Formula	Method	Remark	Result
a-HfZrTaNbOx (Hf:Zr:Ta:Nb = 38:24:21:17)	r2SCAN+rVV10	a learned potential made the glass; this method failed its lab check; its conductivities tend to be low	kAF (T = 100 K) 0.405 W/(m·K); kAF (T = 150 K) 0.560 W/(m·K); kAF (T = 200 K) 0.677 W/(m·K); kAF (T = 250 K) 0.763 W/(m·K); kAF (T = 400 K) 0.905 W/(m·K); kAF (T = 500 K) 0.950 W/(m·K)
a-Ge–Te–Se (30 at.% Ge, 22 at.% Te and 48 at.% Se)	r2SCAN+rVV10	a learned potential made the glass; this method failed its lab check; its conductivities tend to be low	kAF (T = 600 K) 0.133 W/(m·K)
amorphous Si53Al47 oxynitride with 7% N	r2SCAN+rVV10	a learned potential made the glass; this method failed its lab check; its conductivities tend to be low	kAF (T = 600 K) 1.32 W/(m·K)
a-Si0.345B0.5N0.155:H (16 at.% H, 2.162 g/cm3)	r2SCAN+rVV10	a learned potential made the glass; this method failed its lab check; its conductivities tend to be low	kAF (T = 600 K) 0.880 W/(m·K)
amorphous Al45Y24Si19Hf12 oxide	r2SCAN+rVV10	a learned potential made the glass; this method failed its lab check; its conductivities tend to be low	kAF (T = 100 K) 0.407 W/(m·K); kAF (T = 150 K) 0.585 W/(m·K); kAF (T = 200 K) 0.717 W/(m·K); kAF (T = 250 K) 0.813 W/(m·K); kAF (T = 400 K) 0.975 W/(m·K); kAF (T = 500 K) 1.03 W/(m·K)
amorphous Si64N36 at 2.281 g/cm³	r2SCAN+rVV10	a learned potential made the glass; this method failed its lab check; its conductivities tend to be low	kAF (T = 100 K) 0.381 W/(m·K); kAF (T = 150 K) 0.548 W/(m·K); kAF (T = 200 K) 0.656 W/(m·K); kAF (T = 250 K) 0.727 W/(m·K); kAF (T = 400 K) 0.834 W/(m·K); kAF (T = 500 K) 0.866 W/(m·K)
a-TaHfOx (Ta:Hf = 60:40)	r2SCAN+rVV10	a learned potential made the glass; this method failed its lab check; its conductivities tend to be low	kAF (T = 600 K) 0.883 W/(m·K)
a-SiAlMgOx (Si:Al:Mg = 46:31:23)	r2SCAN+rVV10	a learned potential made the glass; this method failed its lab check; its conductivities tend to be low	kAF (T = 100 K) 0.484 W/(m·K); kAF (T = 150 K) 0.707 W/(m·K); kAF (T = 200 K) 0.865 W/(m·K); kAF (T = 250 K) 0.978 W/(m·K); kAF (T = 400 K) 1.17 W/(m·K); kAF (T = 500 K) 1.23 W/(m·K)